Calculated properties

W2PtPd3, (110) film, about 9 Å thick (on the ordered crystal's own axes), with Ag for the outermost Pd by optB86b-vdW -> electron work function 5.14 eV
IrIn(010) surface (C2/m), 8.9 Å film by DFT-r2SCAN -> electron work function 4.67 eV
Pt5B2(001) surface (C2/c), 11.4 Å film by DFT-PBEsol -> electron work function 5.60 eV
LaZnAsN(11-20) surface (P63mc), 10.0 Å film by DFT (LDA) -> electron work function 4.24 eV
ScAl2Si2(0001) surface (P-3m1), 12.3 Å film by DFT-PBEsol -> electron work function 4.20 eV
AlB2-type HfB2(11-20) surface (P6/mmm), 9.4 Å film by DFT (LDA) -> electron work function 4.35 eV [experimental value: HfB2 (P6/mmm): work function = 3.85 eV]
TiRhCoZn(110) surface (F-43m), 6.2 Å film by r2SCAN+rVV10 -> electron work function 4.56 eV
TaReSi(10-10) surface (P-62m), 5.9 Å film by r2SCAN+SOC -> electron work function 4.62 eV
Sc5GeTe4 (I4/m), (100) surface, 18.2 Å film by DFT-PBEsol -> electron work function 3.33 eV
RhAl6Ge2 (P-62m), (10-10) surface, 5.8 Å film by DFT-HSE06 -> electron work function 4.03 eV
MoRu3Si2, (110) film, about 8 Å thick (on the ordered crystal's own axes) by DFT-r2SCAN -> electron work function 4.76 eV
Pt6Ni2Al, (001) film, about 8 Å thick (on the ordered crystal's own axes), with Pd for the outermost Pt by DFT (LDA) (remark: doubtful) -> electron work function 5.11 eV
VZrCN (R-3m), (11-20) surface, 6.2 Å film by DFT (LDA) -> electron work function 3.83 eV
Fe3Co2Ni (P4mm), (110) surface, 6.9 Å film by DFT-PBEsol -> electron work function 4.74 eV
Y3C, (11-20) film, about 7 Å thick, with Sc for the outermost Y by DFT-r2SCAN -> electron work function 2.91 eV
SrAg2InGa(010) surface (Imm2), 4.5 Å film by r2SCAN+SOC -> electron work function 3.58 eV
SnSi3C(010) surface (Imm2), 7.5 Å film by DFT-HSE06 -> electron work function 4.66 eV
MgCuS2(11-20) surface (P3m1), 7.6 Å film by DFT-PBEsol -> electron work function 5.61 eV
MoIr5Al4 (P4/mmm), (101) surface, 8.6 Å film by DFT-PBEsol -> electron work function 4.21 eV
Au2Cu (I4/mmm), (001) surface, 17.2 Å film by TASK -> electron work function 4.56 eV
ZrPo(10-10) surface (P63/mmc), 16.3 Å film by DFT-r2SCAN -> electron work function 3.58 eV
MgAgBi (F-43m), (110) surface, 7.0 Å film by MVS -> electron work function 4.11 eV
PtSnNb2S8, sheet by DFT-r2SCAN -> electron work function 5.91 eV
MnAu3, (0001) film, about 9 Å thick by DFT-PBEsol (remark: not the ground state) -> electron work function 4.90 eV
YbZnSn(11-20) surface (P63mc), 9.2 Å film by DFT-r2SCAN -> electron work function 3.67 eV
Hf5CoZn4 (P4/mmm), (110) surface, 9.1 Å film by r2SCAN+rVV10 -> electron work function 4.38 eV
HfAuIn(11-20) surface (P-6m2), 11.7 Å film by optB86b-vdW -> electron work function 4.55 eV
Pt2NiIn4(10-11) surface (R-3m), 7.2 Å film by BEEF-vdW -> electron work function 4.34 eV
MgYPt4Al2(11-20) surface (R-3m), 6.4 Å film by DFT-r2SCAN -> electron work function 4.22 eV
LaYNiCu(110) surface (Amm2), 8.5 Å film by DFT-PBEsol -> electron work function 2.56 eV
La2RuPd (Fm-3m), (110) surface, 5.0 Å film by DFT-r2SCAN -> electron work function 2.63 eV
IrP2(010) surface (P21/c), 14.5 Å film by rev-vdW-DF2 -> electron work function 5.26 eV